Formula, Space group, System, Functional, Remark, Formation energy E_f [eV]
Ti₇Bi, "I4/mmm, #139", "neutral point defect Ti_Bi, 32-atom supercell, Bi-rich conditions", OFR2, doubtful: it includes the strain energy of another functional's geometry, 0.96
Zr₃NbCu₂, "P4/mmm, #123", "neutral point defect V_Cu, 24-atom supercell, referenced to the pure elements", SOGGA11, doubtful: it includes the strain energy of another functional's geometry, 0.98